First-principles data

Within r²SCAN, bulk SiGe (F-43m) in which Mg substitutes for 6.25% of the Ge (N_Mg = 1.5×10²¹ cm⁻³) (ordered alloy, periodic array of neutral dopants, at the undoped r2SCAN lattice, no spin-orbit coupling) (remark: the same calculation in HSE06 missed its lab check) is found to have a calculated band gap change of the undoped host at the same hole concentration in a jellium background of 0.064 eV, an optical effective mass of the undoped host with the same number of holes in a jellium background of 0.394 m_0 and an unscreened plasma frequency ħω_p (undoped host, same hole density, compensating jellium) of 3.20 eV.
Ga:CdSe in the wurtzite (P6₃mc) phase at [Ga] = 1.1×10²¹ cm⁻³ (6.25% of the Cd sites) (periodic array of neutral dopants, at the undoped r2SCAN+rVV10 lattice, no spin-orbit coupling) was studied in r²SCAN (remark: the same calculation in HSE06 missed its lab check), where its calculated band gap change of the undoped host at the same electron concentration in a jellium background equals -0.033 eV, its shift of the absorption edge to higher energy in the dopant-free host with the same number of extra electrons in jellium equals 1.533 eV, its electron optical mass in the jellium-doped pure host at equal carrier density equals 0.469 m_0 and its unscreened ħω_p (undoped host, same electron count, jellium background) equals 1.80 eV.